Computed values

With PBEsol, we obtain for VPtSi (F-43m) an elastic Debye temperature of 310.2 K.